- RuIrSn₆ intermetallic (P6₃/mmc): DFT (r2SCAN) magnetic moment 0.00 μB per atom